DFT results

Formula	Symmetry	Functional	V/N [A^3/atom]
Cl6 Mg1 Pd1	R3	r2SCAN+rVV10	23.1